First-principles data

Calculations on interstitial O next to interstitial O in β-Ga2O3 (C2/m) (charge -2, atom: O with 4 Ga at 1.92 to 2.19 Å and 1 O at 2.25 Å, 2.3 Å from the defect) with DFT-r2SCAN yield an O Bader charge q (ground state) of -1.30 e and a Δq_Bader(O) relative to the pristine bulk of 0.01 e. Calculations on the silicon self-interstitial in quartz (silicon(IV) oxide) (P3221) (charge +4, atom: O with 3 Si at 1.73 to 1.80 Å, 1.8 Å from the defect) with DFT-r2SCAN yield an O Bader charge q (ground state) of -1.65 e and a Δq_Bader(O) relative to the pristine bulk of -0.03 e. Calculations on a zinc-site vacancy in indium gallium zinc oxide (InGaZnO4) (P2/m) (-2 charge state, Ga and Zn arranged in ordered rows) with DFT-r2SCAN yield a net Bader charge of one oxygen atom located 2.0 Å from the centre of the defect of -1.21 e, an avg. Bader charge (3 O sites, 2.1 Å from defect center) of -1.27 e, a net Bader charge of one oxygen atom located 2.6 Å from the centre of the defect of -1.29 e, a net Bader charge of one zinc atom located 3.1 Å from the centre of the defect of 1.35 e, an avg. Bader charge (2 Ga sites, 3.1 Å from defect center) of 1.93 e and an avg. Bader charge (2 Zn sites, 3.2 Å from defect center) of 1.33 e. With DFT-r2SCAN, we obtain for the V_Al–O complex in scandium trialuminide (Al3Sc) (Pm-3m) (O coordinated by 3 Al and 2 Sc) an O Bader charge of -1.82 e and a Bader atomic volume of oxygen of 13.5 Å3. Calculations on a surface O atom (bonded to H and 2 Hf, and to Hf of the adsorbate; donating an H bond to O; 0.9 Å below the adsorbate-free surface's top heavy atom) beside the adsorbed product of the step N-H* + Hf(NMe2)4 → N-Hf(NMe2)3* + HNMe2 on amino-functionalized (001) facet of monoclinic-phase HfO2, carrying 3.8 NH2 bridges and 3.8 OH bridges per nm² (adsorbed at a surface density of 0.95 × 10¹⁴ per cm²) with r2SCAN on r2SCAN+rVV10 geometries (remark: the surface is metastable, as it has a lower form; the product may have lower forms) yield a ground-state QTAIM charge of O of -1.38 e and a final-state Bader charge of O, including the core-hole charge of -0.88 e. With DFT-r2SCAN, we obtain for substitutional nickel on the aluminum site in α-aluminum(III) oxide (charge +1, atom: O with 3 Al at 1.88 to 2.00 Å and 1 Ni at 1.90 Å, 1.9 Å from the defect) an O Bader charge q (ground state) of -1.40 e and a Δq_Bader(O) relative to the pristine bulk of 0.28 e. Calculations on an excess oxygen atom in a-Ru50Ta50 (2.00, 2.00 and 2.02 Å from nearby tantalum atoms, at the highest TS of one cell's lowest-barrier percolating path) with DFT-r2SCAN (remark: a learned potential made the glass) yield a q_Bader(O) of -1.26 e, an approximate partial atomic volume of oxygen of 7.4 Å3 and a Δr_max over all host atoms (found for Ta) of 0.41 Å. Calculations on an O atom (bonded to 2 W at 2.10 to 2.23 Å and 2 Hf at 2.19 to 2.40 Å; 1.6 Å into the orthorhombic Hf0.5Zr0.5O2 from the electrode's outer plane that the polarization points away from) in a stack of o-phase Hf0.5Zr0.5O2 with W(001) top and bottom electrodes and 6.0 added O per nm² with DFT-r2SCAN (remark: one small model of the interface; the stack has a lower, rebuilt form) yield a ground-state QTAIM charge of O of -1.28 e and an electron gain on the core-hole atom in bands within about 1 eV of the Fermi level of -0.02.